* ferroelectric orthorhombic hafnium oxide, Y_Hf: DFT-r2SCAN shortest Y–O bond length, q = +1 2.11 Å, displacement of Y from the lattice site in charge state +1 0.25 Å, shortest Y–O bond length, q = 0 2.15 Å, displacement of Y from the lattice site in charge state 0 0.05 Å
* ZnInGaO4 (indium gallium zinc oxide) [R3m], Y_Ga: DFT-HSE06 shortest Y–O bond length, q = 0 2.11 Å, displacement of Y from the lattice site in charge state 0 0.05 Å
* monoclinic zirconia [P2_1/c], Y_Zr: DFT-r2SCAN (remark: this charge state isn't settled) shortest Y–O bond length, q = +1 2.17 Å, displacement of Y from the lattice site in charge state +1 0.18 Å
* B-tantalum pentoxide [C2/c], Y_Ta: DFT-r2SCAN shortest Y–O bond length, q = 0 2.09 Å, displacement of Y from the lattice site in charge state 0 0.34 Å, shortest Y–O bond length, q = -1 2.12 Å, displacement of Y from the lattice site in charge state -1 0.13 Å, shortest Y–O bond length, q = -2 2.10 Å, displacement of Y from the lattice site in charge state -2 0.09 Å
* ceria (CeO2), Y_Ce: DFT-HSE06 shortest Y–O bond length, q = -1 2.39 Å, displacement of Y from the lattice site in charge state -1 0.00 Å
* ferroelectric LiTaO3 [R3c], Y on Li's site: DFT-HSE06 (remark: this charge state isn't settled) shortest Y–O bond length, q = +2 2.15 Å, displacement of Y from the lattice site in charge state +2 0.32 Å
* MgO (magnesium oxide), Y_Mg: DD-RSH-CAM shortest Y–O bond length, q = +1 2.18 Å, displacement of Y from the lattice site in charge state +1 0.00 Å
* HfZrO4 (HZO) [P-1], Y_Zr, alloy with an ordered atomic arrangement: DFT-HSE06 shortest Y–O bond length, q = +1 2.17 Å, displacement of Y from the lattice site in charge state +1 0.19 Å, shortest Y–O bond length, q = -1 2.17 Å, displacement of Y from the lattice site in charge state -1 0.04 Å
* ferroelectric lithium niobate [R3c], Y_Li: DFT-r2SCAN (remark: this charge state isn't settled) shortest Y–O bond length, q = +1 2.14 Å, displacement of Y from the lattice site in charge state +1 0.26 Å
* B-niobium pentoxide [C2/c], Y_Nb: DD-RSH-CAM shortest Y–O bond length, q = 0 2.15 Å, displacement of Y from the lattice site in charge state 0 0.07 Å, shortest Y–O bond length, q = -2 2.10 Å, displacement of Y from the lattice site in charge state -2 0.09 Å
* Zn2SnO4 (zinc orthostannate) [P4_122], Y_Zn, Wyckoff position 4c, coordinated by 4 O at an average distance of 1.99 Å: DFT-HSE06 shortest Y–O bond length, q = +1 2.10 Å, displacement of Y from the lattice site in charge state +1 0.02 Å
* alpha-quartz silica, Y_Si: DD-RSH-CAM shortest Y–O bond length, q = +1 2.03 Å, displacement of Y from the lattice site in charge state +1 1.55 Å, shortest Y–O bond length, q = 0 2.01 Å, displacement of Y from the lattice site in charge state 0 1.21 Å, shortest Y–O bond length, q = -1 2.05 Å, displacement of Y from the lattice site in charge state -1 0.26 Å
* tetragonal PbTiO3 [P4mm], Y on Pb's site: DFT-HSE06 shortest Y–O bond length, q = +1 2.32 Å, displacement of Y from the lattice site in charge state +1 0.15 Å, shortest Y–O bond length, q = 0 2.31 Å, displacement of Y from the lattice site in charge state 0 0.19 Å
* cubic strontium titanate [Pm-3m], Y_Ti: DFT-r2SCAN shortest Y–O bond length, q = 0 2.13 Å, displacement of Y from the lattice site in charge state 0 0.06 Å, shortest Y–O bond length, q = -1 2.13 Å, displacement of Y from the lattice site in charge state -1 0.01 Å
* ZnO (zinc oxide), Y_Zn: DFT-r2SCAN shortest Y–O bond length, q = +1 2.13 Å, displacement of Y from the lattice site in charge state +1 0.05 Å